The (0001) surface of Ni3Sn in P63/mmc (8.4 Å film) was studied in GGA-PBEsol, where its surface energy equals 1.67 J/m2.
Within MEAM (force field), the CoNi(10-10) surface in R-3m (3.5 Å film) is found to have a surface energy of 1.92 J/m2.
Within GGA-PBEsol, the wurtzite HgSe(10-10) surface (11.3 Å film) is found to have a surface energy of 0.17 J/m2.
the CaF2-type PtAl2(111) surface (6.8 Å film) was studied in PET-OMat-S (machine-learned potential), where its surface energy equals 1.06 J/m2.